Computed values

compound & space group & system & theory & result \\
\hline
HgGa$_2$GeAs$_4$ (121) surface & I$\bar{4}$ & - & r²SCAN & surface energy 0.55 J/m^2 \\
CuAl$_2$Si$_2$As$_5$ & C2 & temperature: 300 & Boltzmann equation in PET-MAD, on a structure that the potential relaxed and DFT didn't & mean phonon thermal conductivity κ$_{ph}$ at room temperature from the Peierls-Boltzmann equation with a learned interatomic potential 21.21 W/m·K; κ$_L$ along the highest-κ$_L$ direction (BTE, MLIP, 300 K) 22.01 W/m·K; lowest directional lattice thermal conductivity at room temperature from the Boltzmann transport equation with a machine-learning interatomic potential 20.06 W/m·K; κ$_{ph}$ anisotropy ratio (max/min, 300 K, MLFF + BTE) 1.10; isotropic average of κ$_l$ at room temperature in the absence of isotopic disorder (MLFF-based Boltzmann transport calculation) 21.39 W/m·K; average phonon broadening relative to mode frequency at room temperature from the BTE with a machine-learning force field 0.60 % \\
KVWO6 & Pna21 & - & at 0 K, r2SCAN & maximum r$_{ij}$^S 59.40 pm/V; largest clamped electro-optic figure of merit n³r/ε with ε along the field 18.03 pm/V; clamped n³r along the optimal direction 554.1 pm/V \\
Ga$_7$N$_6$ & P3m1 & - & r²SCAN & modulus of rigidity (G) 86 GPa; elastic modulus (E) 221 GPa \\
AlCrP$_2$O$_2$N$_4$ & Cm & - & r²SCAN & bulk modulus B 244 GPa \\
LaPb$_3$O & Cmcm & - & r²SCAN & mean atomic volume 28.1 Å3/atom \\
BaPbHf$_2$S$_6$ & P2$_1$/m & - & HSEsol & calculated direct band gap 1.79 eV; crystallographic density D$_x$ 6.39 g/cm3 \\
ScSbS3 & P21/m & - & G0W0 from r2SCAN, with spin-orbit coupling where it matters, at 300 K & n-type DOS effective mass m$_d$* at the G₀W₀ level 1.12 m_e \\